Computed values

Crystal	Symmetry	Case	Theory	Bader charge of one Zr atom 3.6 Å from the defect center [e]	Bader charge of one O atom 3.7 Å from the defect center [e]	Bader charge of one Zr atom 4.0 Å from the defect center [e]	Bader charge of one O atom 4.3 Å from the defect center [e]	Bader charge of one O atom 4.6 Å from the defect center [e]
monoclinic ZrO2	P21/c	Bi on Zr's site, charge -1	DFT (r2SCAN)	2.65	-1.30	2.64	-1.30	-1.35